Computed values

We ran GGA-PBEsol on a neutral S-on-W antisite in a sheet of WS2 (36-atom cell) and found that its E$_{vac}$ − E$_{CBM}$ is 4.8 eV.